Simulation summary

| Crystal | Space group | Method | Remark | E$_{mix}$ (ref. InSb$_{2}$Te and InBi$_{2}$Te, both P$\bar{1}$) [meV/atom] |
|---|---|---|---|---|
| InBiSbTe | P-1 | BLYP | doubtful: it includes the strain energy of another functional's geometry | -4.505 |